clean W(110), reaction MoO2Cl2 → MoO2Cl* + Cl* at a full inhibitor layer of aniline (bound by aniline → C6H6N* + ½ H2; 2.0 per nm²), less one molecule per cell,, simulation cell cross-section 1.48 nm² | r²SCAN+rVV10 (remark: not checked against measurements; an unconfirmed saddle) | saddle-point energy relative to the isolated reactants: -5.37 eV
AlH2I(ads) → AlHI(ads) + H(ads) on Al3Sc(111) with mixed Al/Sc termination | optB88-vdW//rev-vdW-DF2 (remark: the same calculation in rev-vdW-DF2 missed its lab check) | activation energy (E_a) relative to the adsorbed reactant state: 0.04 eV | saddle-point energy with respect to the gaseous reactant: -1.84 eV